First-principles data

We ran HSE06 on r²SCAN+rVV10 geometries on a vacuum-separated HfO2 (111) slab containing 2 cation planes and constructed from the non-centrosymmetric orthorhombic structure (space group Pca2_1) (polar axis c, with 1 × (F⁻ added on the positive face and O replaced by F on the negative face) per 45 Å² cell) (remark: not checked against measurements; the k-mesh can miss a band edge) and found that its ionization potential (IP) on the positive-polarization side is 8.41 eV, its ionisation energy I of the surface with negative bound charge is 7.73 eV, its electron affinity of the positive polar surface is 2.72 eV, its E_vac − E_CBM at the negative polar face is 2.04 eV and its computed band gap Eg (counting any surface states) is 5.7 eV.
We ran r²SCAN+rVV10 on a vacuum-separated ZrO2 (100) slab containing 4 cation planes and constructed from the non-centrosymmetric orthorhombic structure (space group Pca2_1) (polar axis c, bare) (remark: not checked against measurements; it may have no barrier to the lower form; only metastable; the k-mesh can miss a band edge) and found that its ionization energy (IE) on the side with the higher vacuum energy is 7.40 eV, its ionization potential (IP) at the face with the lower vacuum level is 7.06 eV, its E_vac − E_CBM at the surface with the higher vacuum level is 3.90 eV, its EEA on the low-vacuum-level side of the slab is 3.56 eV and its computed band gap Eg (counting any surface states) is 3.5 eV.
When a nonpolar o-phase (Pbcn) Hf0.5Zr0.5O2 (100) film with 6 layers of metal ions and vacuum on both sides (indexed on a 4.9 × 5.7 × 5.2 Å cell, Hf and Zr in alternate planes, bare) is calculated with one-shot HSE06 on r²SCAN+rVV10 orbitals and geometries (remark: this method missed its lab check; the k-mesh can miss a band edge), the depth of the bulk valence band maximum below the average of the two surface vacuum levels is 8.68 eV.